Simulation summary

| Crystal | Symmetry | System | Theory | Remark | Result |
|---|---|---|---|---|---|
| TiCl₂ (titanium(II) chloride) | #42 | atomically thin sheet, 1 layer | rev-vdW-DF2 | - | cleavage energy 0.27 J/m² |
| MgScGa | #194 | - | SCAN+rVV10 | doubtful: it includes the strain energy of another functional's geometry | formation energy -0.51 eV per atom |
| TaNb₂ | - | film with its surfaces parallel to the (001) planes, about 10 Å thick, with V for the outermost Nb | HSE12 | - | work function 3.34 eV |
| CaTi2Ir2 | I4/mmm | (100) surface, 6.3 Å film | HSE06 | - | density of states within about 0.2 eV of the Fermi level 0.648 states/eV per atom |
| delta-MoN | P63mc | Pd substituting for Mo (site 1 of 2), 1 in 16 | HSE06 | - | density of states within about 0.4 eV of the Fermi level 0.245 states/eV per atom |
| Nb₂Ni₂GeSi | #99 | Mo_Nb center (next to 4 Ge, 4 Nb, 4 Ni and 1 Si), 1 in 8 | vdW-DF-cx | doubtful: it includes the strain energy of another functional's geometry | substitution energy 0.76 eV |
| Zr₄Ti₂NbN₇ | #166 | - | r2SCAN-L | - | density of states within about 0.4 eV of the Fermi level 0.405 states/eV per atom |
| VWTaC₃ | #156 | - | PET-OMAD-S (machine-learned potential) | - | lowest optical phonon at the zone centre (negative if imaginary) 85.70 cm⁻¹ |